First-principles data

## m-HfO₂, Ru-for-Hf substitution, charge -3, spin 1/2, about C1 symmetry, nucleus: O with 2 Hf at 1.93 to 1.94 Å, 3.13 Å from the atom with the most spin
r2SCAN on HSE06 geometries results
remark: this charge is never the stable one
¹⁷O NQCC: 1.26 MHz
Voronoi atomic spin population ρ: 0.006 electrons

## α-quartz O₂Si (P3₂21), Be-for-Si substitution, charge -1, spin 1/2, about C1 symmetry, nucleus: O with 1 Si at 1.61 Å and 1 Be at 1.65 Å, with the most spin
DD-PBE0 on HSE06 geometries results
remark: the sign means little, as η is near 1
¹⁷O NQCC: 8.37 MHz